Computed values

## RbBe2F5 in C2, +2.25% shear strain between [001] and [010]
DFT-r2SCAN results
average distance from each atom to its closest neighbor: 1.680 Å
minimum distance from Be to its nearest neighbors: 1.488 Å
longest center-to-vertex distance in the Be coordination polyhedron: 1.578 Å

## trigonal CsRb₂Br₃ in P3̄m1, lattice fixed to that of CsRb₂Cl₃
DFT-HSE06 results
average distance from each atom to its closest neighbor: 3.367 Å
⟨d⟩ from the Br site to its 6 NNs: 3.392 Å

## monoclinic Hf₃S₂Se₃Te in Cm, lattice fixed to that of Mo₃S₂Se₃Te
r2SCAN+D3(BJ) results
average distance from each atom to its closest neighbor: 2.528 Å
⟨d⟩ from the Hf site to its 6 NNs: 2.603 Å

## trigonal SrMg₂PAs in P3m1, lattice fixed to that of CaMg₂PAs
DFT-r2SCAN results
average distance from each atom to its closest neighbor: 2.675 Å
⟨d⟩ from the Sr site to its 6 NNs: 3.080 Å

## NiAs-type SnCu, [0001], [112̄0] shear strain component = +1.5%
DFT-r2SCAN results
average distance from each atom to its closest neighbor: 2.595 Å
minimum distance from Sn to its nearest neighbors: 2.684 Å
longest center-to-vertex distance in the Sn coordination polyhedron: 2.713 Å

## trigonal SrMgAg₂In₂ in P3̄m1, [11̄00], [0001] shear strain component = +4.5%
DFT-r2SCAN results
average distance from each atom to its closest neighbor: 2.911 Å
minimum distance from Ag to its nearest neighbors: 2.759 Å
longest center-to-vertex distance in the Ag coordination polyhedron: 3.086 Å

## rhombohedral CaInSeS in R3m, lattice fixed to that of CaYSeS
DFT-r2SCAN results
average distance from each atom to its closest neighbor: 2.825 Å
⟨d⟩ from the In site to its 6 NNs: 2.869 Å

## trigonal Hf₂Sn₃S₁₀ in P3̄m1, [112̄0], [0001] shear strain component = +3.6%
r2SCAN+D3(BJ) results
average distance from each atom to its closest neighbor: 2.553 Å
minimum distance from Sn to its nearest neighbors: 2.560 Å
longest center-to-vertex distance in the Sn coordination polyhedron: 2.571 Å

## Be2CdZn2S5 in R3m, +3% biaxial strain in the (11-20) plane, other dimensions held
DFT-HSE06 results
average distance from each atom to its closest neighbor: 2.256 Å
minimum distance from Be to its nearest neighbors: 2.115 Å
longest center-to-vertex distance in the Be coordination polyhedron: 2.342 Å

## tetragonal TiRhAg₂Al₈ in P422, lattice fixed to that of TiRhCu₂Al₈
DFT-r2SCAN results
average distance from each atom to its closest neighbor: 2.527 Å
⟨d⟩ from the Ag site to its 10 NNs: 2.627 Å

## monoclinic strontium disulfide (SrS₂) in C2/c, lattice fixed to that of SrSe₂
DFT-r2SCAN results
average distance from each atom to its closest neighbor: 2.472 Å
average distance from the S site to the atoms in its nearest-neighbour shell: 2.128 Å

## trigonal W₃MoS₂Se₆ in P3m1, under biaxial strain of +1.5% in the (0001) plane, other dimensions fixed
r2SCAN+D3(BJ) results
average distance from each atom to its closest neighbor: 2.508 Å
minimum distance from Se to its nearest neighbors: 2.527 Å
longest center-to-vertex distance in the Se coordination polyhedron: 2.532 Å